Simulation summary

CeZnIn (P6_3/mmc), +2.25% isotropic strain within the (11-20) plane by mBEEF => net moment 0.54 μB/atom
ZnHgSSe (P3m1) by PBEsol => lattice constant a 4.061 Å, lattice constant c 6.685 Å, density 6.556 g/cm³, mean distance to the nearest neighbour 2.408 Å, shortest distance from Hg to its first shell of neighbours 2.537 Å, longest distance from Hg to its first shell of neighbours 2.630 Å
Ti4PtNiAl6 (Imm2), (001)-plane biaxial strain: +1%, cell clamped out of plane by EAM (force field) => energy relative to the unstrained cell 2.192 meV/atom, mean in-plane stress, positive in tension 2.004 GPa
BaMnOsO6 (P312) by PBEsol (remark: doubtful) => volume 14.1 Å³/atom
Ga4SnSb2Te (Cm) by r2SCAN => computed band gap 0.00 eV
AgZnBi (C2/m), +2.4% biaxial strain in the (010) plane by optB88-vdW => density of states within about 0.2 eV of the Fermi level 0.277 states/eV per atom
FeCo3Pd (P-1), +1.5% axial strain in the [010] direction by MS-B86bl => net moment 1.71 μB/atom
TiMnPd6 (P4/mmm) by BEEF-vdW => density of states within about 0.2 eV of the Fermi level 0.777 states/eV per atom, spin polarisation near the Fermi level 2.74 %, largest spin moment on one atom 4.079 μB
C18H16S2 (P2_1/c), under 1.5 GPa by r2SCAN+rVV10 => computed band gap 2.70 eV
MoPt3 (Pmmn) by PBEsol => density of states within about 0.2 eV of the Fermi level 0.713 states/eV per atom, shear modulus (Hill average) 111.7 GPa, Young's modulus (Hill average) 298.4 GPa, Poisson's ratio (Hill average) 0.335, longitudinal speed of sound in a polycrystal 4.882 km/s, transverse speed of sound in a polycrystal 2.430 km/s
Hf3Ti2Se7Te3 (P3m1), on the lattice of Hf3Zr2Se7Te3 by vdW-DF-C09 => computed band gap 0.00 eV
Ti2CoRuGe2 (Pmc21) by PBEsol => lowest optical phonon at the zone centre (negative if imaginary) 50.48 cm⁻¹
NiRhCu3 (Imm2) by HSE06 => density of states within about 0.2 eV of the Fermi level 0.538 states/eV per atom
RbAg2PS4 (I-42m) by PET-OMat-S (machine-learned potential) => energy of formation -0.48 eV/atom
Ti2GeAs3 (P-4m2), on the lattice of Hf2GeAs3 by r2SCAN+rVV10 => computed band gap 0.00 eV
SbInSeTe2 (R3m) by LDA => energy of formation -0.26 eV/atom